| Crystal | Symmetry | Case | Method | Result |
|---|---|---|---|---|
| tetragonal As1 Na1 Zn1 | P4/nmm, #129 | (100)-oriented surface, 10.3 Å slab | DFT-PBEsol | surface energy σ 0.56 J/m² |
| monoclinic Cd4 S1 Se2 Te1 | Cm, #8 | - | MACE-MPA-0+D3(BJ) (machine-learned potential) | cell volume per atom 29.5 Å³/atom |
| WMoGe2Si2 | P4mm | (110) surface, 9.3 Å film | DFT-PBEsol | near-Fermi-level density of states (DOS, window half-width ≈ 0.2 eV) 0.601 states/eV per atom |
| orthorhombic ordered Ta0.5Nb0.5C | Pmm2, #25 | C-site O (OC) (next to 2 Nb and 4 Ta), 1/16 substitution | SevenNet-0 (machine-learned potential) | substitution energy -2.78 eV |